DFT results

GaN(10-10), with one F on each top Ga and one H on each top N, etch step *NH + HI(g) → I (on 1 Ga) + *NH-H (HI splitting its H-I bond), 0.99 nm² cell
functional: r²SCAN+rVV10
length of the newly formed N–H bond in the product: 1.02 Å